{"formula": "PdPtTa4S4Se8", "case": "two-dimensional (2D) nanosheet", "xc": "DFT (PBEsol)", "remark": "doubtful: it includes the strain energy of another functional's geometry", "mixing energy relative to isostructural PdTa2S2Se4 and PtTa2S2Se4 sheets [meV per atom]": -0.485}